Computed values

Task: estimate the DD-PBE0 result for C10H6F6N2O2 in P-1, No. 2.
Answer: theoretical smallest direct gap 5.748 eV

Q: What does r²SCAN give for Cd8SeTe7 in Pmm2?
A: The theoretical smallest direct gap is 1.024 eV.

Task: estimate the mTASK result for SrSbO3 in C2/m.
Answer: theoretical smallest direct gap 2.483 eV

Task: estimate the r2SCAN0 result for B4NP2As in P3m1, No. 156 (at 5 GPa).
Answer: theoretical smallest direct gap 1.437 eV

Q: What does HSE06 give for Bi2WO6 in C2/m, No. 12 (-4.5% uniaxial deformation along [010], cell otherwise fixed)?
A: The theoretical smallest direct gap is 3.183 eV.

Task: estimate the HSE06 result for Ag4SnSiS6 in Cm, No. 8 (shear strain of +1.5% between the [100] and [010] directions).
Answer: theoretical smallest direct gap 1.106 eV, energy relative to the unstrained cell 0.279 meV/atom and shear stress 0.258 GPa

Q: What does MN12-SX give for C2H2Cl4 in P21/c, No. 14 (at 0.5 GPa)?
A: The theoretical smallest direct gap is 6.734 eV.

Q: What does optPBE-vdW give for C2N2S3 in Pnma (at 6 GPa)?
A: The theoretical smallest direct gap is 2.195 eV.

Q: What does AM05 give for HfTi3O8 in Immm, No. 71?
A: The theoretical smallest direct gap is 2.158 eV.

Q: What does HSE06 give for Pb3HgS4 in P-43m, No. 215?
A: The theoretical smallest direct gap is 1.940 eV and the hole mass (harmonic mean over directions) is 0.775 m_e.

Q: What does HSE06+D3 give for SbSe2 in C2/m (+3% biaxial strain in the (001) plane)?
A: The theoretical smallest direct gap is 1.582 eV, the energy relative to the unstrained cell is 6.342 meV/atom and the mean in-plane stress, positive in tension is 1.111 GPa.

Task: estimate the r²SCAN result for Ba2PbZr3O9 in C2, No. 5.
Answer: theoretical smallest direct gap 4.137 eV

Q: What does rev-vdW-DF2 give for Ga5Al3Se7S in P3m1 (at 0.5 GPa)?
A: The theoretical smallest direct gap is 0.755 eV.

Task: estimate the HSE06+D3 result for Kr in Im-3m, No. 229 (at 2 GPa).
Answer: theoretical smallest direct gap 8.825 eV
In experiments on Kr (solid, Fm-3m) at ambient pressure, the band gap is 11.7 eV (20 K, optical absorption).

Task: estimate the LDA result for K2NiF4-type Ca2SiO4 in I4/mmm (at 8 GPa).
Answer: theoretical smallest direct gap 4.990 eV

Task: estimate the HSE06+D3(BJ) result for C12H12N2Te2 in P-1, No. 2 (at 2 GPa) (remark: doubtful: the cell isn't fully relaxed).
Answer: theoretical smallest direct gap 1.955 eV and hole mass (harmonic mean over directions) 0.934 m_e